DFT results

* reaction Ru(chd)* → Ru(cyclo[CH2CHCHCHCHCH])* + H* on Al/Ru-terminated RuAl(110), chd: 1,3-cyclohexadiene: harmonic transition-state theory on r2SCAN+rVV10//rev-vdW-DF2 (remark: the same calculation in rev-vdW-DF2 missed its lab check on barriers; an adsorbate's ring lies on the surface, and has nearly left its metal; the barrier may be too low, as DFT didn't follow the whole path; the slab's lower magnetic state isn't used) lg(k_rev/s⁻¹) at 300 °C, site-normalised, unit coverages 3.4
* reaction Ru(CH3)Cp(CO)2* → Ru(CH3)(CO)2* + (Cp)* on Ru(0001): harmonic transition-state theory on RPBE//rev-vdW-DF2 (remark: a ligand is bound by another atom than usual; it probably has a faster way to split; DFT didn't follow the whole path) lg(k_rev/s⁻¹) at 300 °C, site-normalised, unit coverages -2.1
* N2_ads → 2 N_ads on Ir(211) (NH precoverage = 9.1 nm⁻²), 1.09 nm² cell: harmonic transition-state theory on optB88-vdW//rev-vdW-DF2 (remark: the same calculation in rev-vdW-DF2 missed its lab check on clean surfaces' barriers; the barrier may be too high, as the path starts above the reactants' lowest state) lg(k_rev/s⁻¹) at 300 °C, site-normalised, unit coverages 4.2, log10(s_r) at 300 °C, with s_r the reactive sticking coefficient without blocking by the layer -24.4
* reaction Mo(C6H6)2* → Mo(cyclo[CCHCHCHCHCH])(C6H6)* + H* on Si-terminated tetragonal MoSi2(112): harmonic transition-state theory on RPBE//rev-vdW-DF2 (remark: the barrier may be too low, as DFT didn't follow the whole path; the barrier may be far too high, as the top wasn't joined to the reactant; no saddle, as the path falls straight to the products) lg(k_rev/s⁻¹) at 300 °C, site-normalised, unit coverages -9.4, log10 γ at 300 °C, γ = reaction probability per gas-surface collision -11.1
* the reaction AlH(CH3)2* → AlH(CH3)* + CH3* on Al/Rh-terminated RhAl(110) precovered with 3.0 PF3 per nm², 1.01 nm² cell: harmonic transition-state theory on r2SCAN+rVV10//rev-vdW-DF2 (remark: the same calculation in rev-vdW-DF2 missed its lab check on clean surfaces' barriers; a bond is so stretched that an adsorbate may be little more than its pieces; the layer rearranges into a higher form than its reference, and a lower one may exist) lg(k_rev/s⁻¹) at 300 °C, site-normalised, unit coverages 5.9
* reaction RhCp(CO)2* + H* → Rh(CO)2* + CpH* on Rh(100): harmonic transition-state theory on RPBE//rev-vdW-DF2 (remark: the saddle is only one stage's, and another may be higher; DFT didn't follow the whole path) lg(k_rev/s⁻¹) at 300 °C, site-normalised, unit coverages 2.3
* the reaction SiH3F* → SiH3* + F* on Ni/Si-terminated NiSi(010) (axes b < a < c): harmonic transition-state theory on RPBE//rev-vdW-DF2 (remark: a pose with a barely broken bond is lower) lg(k_rev/s⁻¹) at 300 °C, site-normalised, unit coverages 2.3
* reaction SiH3CH3* → CH3* + SiH3* on Co/Si-terminated CoSi(100) precovered with 3.2 Me-amd per nm², 1.56 nm² cell, Me-amd: N,N'-dimethylacetamidinate: harmonic transition-state theory on RPBE//rev-vdW-DF2 (remark: the layer has a lower arrangement that the search missed) lg(k_rev/s⁻¹) at 300 °C, site-normalised, unit coverages 1.3, log10(s_r) at 300 °C, with s_r the reactive sticking coefficient without blocking by the layer -25.9
* the reaction SiCl3N(C(CH3)(NCH3))(CH3)* → Me-amd* + SiCl3* on Co/Si-terminated CoSi2(110), Me-amd: N,N'-dimethylacetamidinate: harmonic transition-state theory on optB88-vdW//rev-vdW-DF2 (remark: the same calculation in rev-vdW-DF2 missed its lab check on barriers; the saddle is mainly another motion than the bond's breaking) lg(k_rev/s⁻¹) at 300 °C, site-normalised, unit coverages -8.1, log10 γ at 300 °C, γ = reaction probability per gas-surface collision -7.0
* Si2H6(a) → SiH3SiH2(a) + H(a) on the Mo(321) surface with a preadsorbed chlorine density of 7.2 atoms/nm², 1.11 nm² cell: harmonic transition-state theory on RPBE//rev-vdW-DF2 (remark: the layer rearranges into a higher form than its reference, and a lower one may exist; an adsorbate has partly split; an adsorbed state may be short-lived) lg(k_rev/s⁻¹) at 300 °C, site-normalised, unit coverages 2.6
* the reaction Ti(cyclo[CCHCHCHCH])(Cp)* → Ti(Cp)* + cyclo[CCHCHCHCH]* on Si/Ti-terminated Ti5Si3(0001): harmonic transition-state theory on rev-vdW-DF2 (remark: this method missed its lab check on barriers; the program warned about an electronic state; the path may rise further; only an estimate, as no saddle converged) lg(k_rev/s⁻¹) at 300 °C, site-normalised, unit coverages 7.3
* Mo(NH3)(PF3)* → Mo(NH2)(PF3)* + H* on the Mo/N-terminated β-Mo2N(001) surface: harmonic transition-state theory on r2SCAN+rVV10//rev-vdW-DF2 (remark: the same calculation in rev-vdW-DF2 missed its lab check on barriers) lg(k_rev/s⁻¹) at 300 °C, site-normalised, unit coverages -4.8
* the reaction TaCp2* → Ta(cyclo[CCHCHCHCH])(Cp)* + H* on Si-terminated TaSi2(10-12): harmonic transition-state theory on RPBE//rev-vdW-DF2 (remark: an adsorbate's ring lies on the surface, and has nearly left its metal; the surface itself rearranges) lg(k_rev/s⁻¹) at 300 °C, site-normalised, unit coverages 1.4
* reaction Ti(CH3)2Cp2* → Ti(CH2)(CH3)Cp2* + H* on Si/Ti-terminated C54-TiSi2(131) (axes a < b < c): harmonic transition-state theory on rev-vdW-DF2 (remark: this method missed its lab check on barriers; an adsorbate's ring lies on the surface, and has nearly left its metal; the barrier may be too low, as DFT didn't follow the whole path) lg(k_rev/s⁻¹) at 300 °C, site-normalised, unit coverages 5.5
* reaction Al(CH3CH(CH2)CH3)(hfac)* → Al(CH3CH(CH2)CH3)* + hfac* on Al/Cu-terminated θ-CuAl2(101), hfac: hexafluoroacetylacetonate: harmonic transition-state theory on r2SCAN+rVV10//rev-vdW-DF2 (remark: the same calculation in rev-vdW-DF2 missed its lab check on barriers; the surface itself rearranges; the saddle has no imaginary mode on a rigid slab) lg(k_rev/s⁻¹) at 300 °C, site-normalised, unit coverages 8.0
* decomposition of surface-bound SiH2Cl2 to surface-bound SiHCl2 and H on Si-terminated PtSi(011) (b < a < c) bearing an F precoverage of 5.1 per nm², 1.58 nm² cell: harmonic transition-state theory on RPBE//rev-vdW-DF2 lg(k_rev/s⁻¹) at 300 °C, site-normalised, unit coverages 9.8
* breakdown of Hf(NH3)I3 already adsorbed on Hf/N-terminated HfN(100) into HfI3* and NH3*: harmonic transition-state theory on rev-vdW-DF2 (remark: this method missed its lab check on barriers; a lower minimum than the products' lies just after the saddle) lg(k_rev/s⁻¹) at 300 °C, site-normalised, unit coverages 7.3
* reaction ScCp2Cl* → Sc(cyclo[CCHCHCHCH])CpCl* + H* on Al/Sc-terminated Al3Sc(111): harmonic transition-state theory on rev-vdW-DF2 (remark: this method missed its lab check on barriers; an adsorbate's ring lies on the surface, and has nearly left its metal) lg(k_rev/s⁻¹) at 300 °C, site-normalised, unit coverages -0.1
* SiH2I2* dissociation into SiH2I* and I* on Si-terminated Mo3Si(110) with 8.9 preadsorbed Cl atoms per nm², 1.35 nm² cell: harmonic transition-state theory on optB88-vdW//rev-vdW-DF2 (remark: the same calculation in rev-vdW-DF2 missed its lab check on clean surfaces' barriers; the layer rearranges into a higher form than its reference, and a lower one may exist) lg(k_rev/s⁻¹) at 300 °C, site-normalised, unit coverages 0.1, log10(s_r) at 300 °C, with s_r the reactive sticking coefficient without blocking by the layer -28.7
* reaction Si2H6* → 2 SiH3* on Ru/Si-terminated CsCl-type RuSi(110) precovered with 6.2 CO per nm², 0.97 nm² cell: harmonic transition-state theory on r2SCAN+rVV10//rev-vdW-DF2 (remark: the same calculation in rev-vdW-DF2 missed its lab check on clean surfaces' barriers) lg(k_rev/s⁻¹) at 300 °C, site-normalised, unit coverages -9.1, log10(s_r) at 300 °C, with s_r the reactive sticking coefficient without blocking by the layer -3.9
* reaction ZrCp2Cl2* + AlI3* → ZrCp2Cl* + AlClI3* on Al-terminated D023-ZrAl3(110): harmonic transition-state theory on rev-vdW-DF2 (remark: this method missed its lab check on barriers; only an estimate, as no saddle converged; further bonds break past the saddle) lg(k_rev/s⁻¹) at 300 °C, site-normalised, unit coverages 13.1
* the reaction Ni(CO)4* + O* → Ni(CO)3* + CO2* on Ni(111): harmonic transition-state theory on r2SCAN+rVV10//rev-vdW-DF2 (remark: the same calculation in rev-vdW-DF2 missed its lab check on barriers; the barrier may be far too high, as the path may not begin at the reactant's lowest pose; the path's real top is probably higher; only an estimate, as no saddle converged) lg(k_rev/s⁻¹) at 300 °C, site-normalised, unit coverages 3.2
* SiI3N(C(CH3)(NCH3))(CH3)* → SiI2N(C(CH3)(NCH3))(CH3)* + I* over ScSi(010), Sc/Si termination, axes c < a < b: harmonic transition-state theory on optB88-vdW//rev-vdW-DF2 (remark: the same calculation in rev-vdW-DF2 missed its lab check on barriers; it probably has a faster way to split; no saddle, as the path falls straight to the products; a reactant or product has no intact minimum; further bonds break past the saddle) lg(k_rev/s⁻¹) at 300 °C, site-normalised, unit coverages -12.3
* the reaction Pt(CH3)3(Cp)* + H* → Pt(CH3)2(Cp)* + CH4* on Pt(111): harmonic transition-state theory on optB88-vdW//rev-vdW-DF2 (remark: the same calculation in rev-vdW-DF2 missed its lab check on barriers; an adsorbate's ring lies on the surface, and has nearly left its metal) lg(k_rev/s⁻¹) at 300 °C, site-normalised, unit coverages -17.6